Within rVV10, C22H12O4 [P-1] (remark: doubtful: the cell isn't fully relaxed) is found to have a formation enthalpy of -0.2 eV per atom.
Within DFT (PBEsol), ordered In0.6Al0.4P [R-3m] is found to have a formation enthalpy of -0.1 eV per atom.
TaIr3 [I4/mmm] was studied in RPA@r2SCAN (remark: doubtful: it includes the strain energy of another functional's geometry), where its formation enthalpy equals -0.7 eV per atom.
CoAl4Cu3 [P3m1] was studied in PET-OMat-S (machine-learned potential), where its formation enthalpy equals -0.1 eV per atom.
Within HSE06 hybrid DFT, Mg3HfTi2Pd6 [Cmmm] (remark: doubtful: it includes the strain energy of another functional's geometry) is found to have a formation enthalpy of -0.8 eV per atom.
PtCu6Ge [P-6m2] was studied in HSE06 hybrid DFT (remark: doubtful: it includes the strain energy of another functional's geometry), where its formation enthalpy equals -0.1 eV per atom.
Within PET-OMAD-S (machine-learned potential), Sb3GaS4Te2 [Cm] is found to have a formation enthalpy of -0.1 eV per atom.
Within DFT (PBEsol), Ru3Co2Al5 [P2/m] is found to have a formation enthalpy of -0.6 eV per atom.
Within r2SCAN meta-GGA, Ti5Ga6 [Cmmm] is found to have a formation enthalpy of -0.5 eV per atom.
Within vdW-DF-cx, NiSb4Te7 [P-3m1] (remark: doubtful: it includes the strain energy of another functional's geometry) is found to have a formation enthalpy of -0.1 eV per atom.
Within DFT (PBEsol), Ni2AuAgIn4 [P2/m] is found to have a formation enthalpy of -0.1 eV per atom.
Sn5Se6 [C2/m] was studied in BLYP (remark: doubtful: it includes the strain energy of another functional's geometry), where its formation enthalpy equals -0.3 eV per atom.